Computed values

| formula | case | functional | remark | result |
|---|---|---|---|---|
| substitutional H on one Si site 4.4 Å below the Si-terminated (112) surface of tetragonal MoSi2 | H at the vacancy edge, cost of creating the vacancy included | BEEF-vdW on rescaled rev-vdW-DF2 geometries | the same calculation in rev-vdW-DF2 missed its lab check on pure metals | substitution energy (H taken from gaseous ½ H2, Si returned to solid Si) 2.63 eV |
| B on W's site in amorphous Ta40W35Si25 | mean over sites | DFT-r2SCAN | not checked against measurements; a learned potential made the glass; only 2 sites gave a value | substitution energy (against bulk B and bulk W) 0.42 eV |